Simulation summary

CaNiCuAl (R3m) by r2SCAN meta-GGA => size of the Ni NMR quadrupolar coupling C$_Q$ 15.4 MHz, highest zero-field quadrupole resonance frequency of the Ni nuclei 7.71 MHz, Cu-site V$_{zz}$ 6.57 ×10²¹ V/m², electric field gradient asymmetry η at the copper nucleus 0.00, size of the Cu NMR quadrupolar coupling C$_Q$ 34.9 MHz, highest zero-field quadrupole resonance frequency of the Cu nuclei 17.5 MHz
Ni$_5$O$_4$(AsO$_4$)$_2$ (C2) by r²SCAN+U => ⟨q$_{Bader}$⟩(Ni) 1.46 e, ⟨q$_{Bader}$⟩(As) 2.82 e, ⟨q$_{Bader}$⟩(O) -1.08 e
Ca2CuO2Br2 (I4/mmm) by r²SCAN+rVV10 => Pugh ratio (K/G) 1.42, longitudinal elastic wave velocity (v$_l$) 4.48 km s⁻¹, shear sound velocity 2.70 km s⁻¹, average sound velocity 2.98 km s⁻¹, Debye temp. 338 K, minimum lattice thermal conductivity 0.80 W/mK
weberite Na$_2$NiInF$_7$ by HSE06 hybrid DFT => calculated minimum direct energy gap 5.39 eV
MoPd$_6$Sn (P4/mmm) by r2SCAN meta-GGA => abs(m$_{spin}$) on Mo (SOC) 1.27 μB, net spin moment with SOC 1.71 μB per formula unit
Rb$_8$Au$_3$OBr$_3$ (R$\bar{3}$m) by r²SCAN+rVV10 => shortest Rb–O distance 2.77 angstrom, shortest Rb–Br distance 3.37 angstrom, shortest Rb–Au distance 3.40 angstrom
Hf$_3$Mn$_4$Si$_4$ (Immm) by r2SCAN meta-GGA => abs(m$_{spin}$) on Mn (SOC) 2.79 μB
Zr$_2$AlSe (Cmcm) by r2SCAN meta-GGA => real part of the relative permittivity at 633 nm 3.2, Im(ε) at 633 nm 17